DFT results

Compound, Space group, System, Functional, Remark, Result
tetragonal ordered Ba₀.₅Sr₀.₅HfO₃, "P4/mmm, No. 123", +3% biaxial strain in the (001) plane, r²SCAN, -, strain normal to the (001) plane -1.299 %
hexagonal ordered Hf₀.₅Ti₀.₅N, "P6̄m2, No. 187", -, PBE, doubtful, mean Fermi velocity 4.183 10⁵ m/s
LuScSi2O7, C2, -, PBE, -, mean distance from the Sc site to its 6 nearest neighbours 2.136 Å
L12 ScGa3, Pm-3m, on the lattice of ScAl3, revPBE, -, density of states within about 0.2 eV of the Fermi level 0.463 states/eV per atom; mean Fermi velocity 5.963 10⁵ m/s
tetragonal ordered Sn₀.₁₂₅Si₀.₃₇₅Ge₀.₅, "P4̄m2, No. 115", +1.6% uniaxial strain along [001], PBE, doubtful: the gap is so narrow that the bands may be inverted, hole mass (harmonic mean over directions) 0.058 m_e
hexagonal Pb₂Ru₃La, "P6/mmm, No. 191", at 6 GPa, PBEsol, -, lattice constant a 5.708 Å; lattice constant c 4.194 Å; density 12.02 g/cm³; mean distance to the nearest neighbour 2.772 Å; shortest distance from Ru to its first shell of neighbours 2.667 Å; longest distance from Ru to its first shell of neighbours 2.854 Å
trigonal TaGe₂Sb, "P3m1, No. 156", -, LDA, doubtful: it includes the strain energy of another functional's geometry, energy of formation 0.3 eV per atom
orthorhombic InB₂N₃, "Fmm2, No. 42", -, LDA, -, energy of formation -0.7 eV per atom